Simulation summary

Q: What does DFT (LDA) give for a 2D sheet of WSSe (Cm) (1 layer) (remark: doubtful)?
A: The ionization potential is 5.7 eV.

Task: estimate the DFT (r2SCAN) result for the (101) surface of tetragonal TlInTe2 (I4/mcm) (10.9 Å film).
Answer: ionization potential 5.1 eV

Task: estimate the DFT-PBEsol result for ordered InAs0.5Sb0.5(11-20) (P3m1) (6.7 Å film).
Answer: ionization potential 5.0 eV

Q: What does DFT-PBE give for cubic boron phosphide(110) (6.4 Å film)?
A: The ionization potential is 5.8 eV.